DFT results

With r2SCAN meta-GGA, we obtain for Si dangling bond back-bonded to two Si and one O near the HfSiO₄/Si(001) interface (0.7 Å into the Si from interface 1, the upper (001) face of Si against HfSiO4, total charge 0, reaction: Si• + H2O → Si-OH + H) (remark: one path at one site in one model; the start was held apart, and is no minimum; the released atom ends up bonded, not free; the path dips below its start; not checked against measurements) an initial-state energy, EIS, with the lone neutral dangling bond and H₂O in the gas phase as the energy zero of 0.00 eV.